Compound, Case, Theory, Si-Ge distance (bond to the leaving group) [Å], Magnitude of the imaginary frequency [cm-1], Si-O distance (forming bond) [Å], Angle between the forming bond and the bond to the leaving group [degrees]
the first transition state in the aqueous cleavage of the Si-Ge bond of SiH2(OH)-Ge(GeH3)3 (a cluster model of SiGe) by water, "3 further explicit waters, in pure water, direct path with no adduct; at this point: Si-O forms, Si-Ge breaks and H transfer", B3LYP-D4/C-PCM, 3.209, 160, 1.717, 175